{"formula": "AsTeSe2", "sg": "P1", "xc": "r2SCAN+rVV10, harmonic", "remark": "relaxed again to an a axis 9% shorter than its try's", "softest optical mode frequency at the Γ point (r2SCAN, negative for an unstable mode) [cm⁻¹]": 32, "ω_max(Γ) (r2SCAN, no LO-TO splitting) [cm⁻¹]": 270, "lowest cell-doubling phonon frequency (r2SCAN, negative if imaginary) [cm⁻¹]": -13, "r2SCAN most negative phonon frequency (0 if no imaginary modes) [cm⁻¹]": -13, "highest frequency in the r²SCAN phonon dispersion [cm⁻¹]": 273}